DFT results

| formula | symmetry | system | theory | remark | result |
|---|---|---|---|---|---|
| Bi5Sn2Sr4 | P2/m | (1 0 0) slab, slab thickness = 16.0 Å | DFT (LDA) | doubtful: it includes the strain energy of another functional's geometry | E_surf 0.7 J m⁻² |
| Ga2Ni2Ca | I4/mmm | - | DFT (PBEsol) | - | calculated electronic band gap 0.0 eV |